HSE06 on r2SCAN geometries run on InGaZnO₄ in the amorphous phase, Zn atom (bonded to 4 O; 3.27 Å from the defect) at an O vacancy holding two H (charge 0; as two H on metals; the missing O was bonded to 2 Ga and 1 Zn; nearest metals Ga at 1.9 Å, Zn at 2.1 Å, Ga at 2.5 Å, Ga at 3.1 Å and Zn at 3.4 Å) (remark: such values missed their lab check; a learned potential made the glass) finished: C_Q (e²qQ/h) of ⁶⁷Zn = 25.7 MHz